First-principles data

WC predicts that TiV2N (P4/nmm) has a DOS within ~0.2 eV of EF of 0.774 states/eV per atom. DFT-PBEsol gives MoNiGe2 (P4mm) a calculated density of 8.367 g cm⁻³, a mean NN distance of 2.589 angstrom, a lattice parameter a of 2.728 angstrom, a cell parameter along the c axis of 7.999 angstrom and a mean Ge-site bond distance (CN = 12) of 2.877 angstrom.